m-O₂Zr
functional: MACE-MPA-0 (machine-learned potential)
energy relative to the fluorite structure: -73.04 meV/atom

MoSeTe₃W (P3m1), +1% (0001) biaxial strain, out-of-plane dimension fixed
functional: LDA
theoretical smallest direct gap: 0.596 eV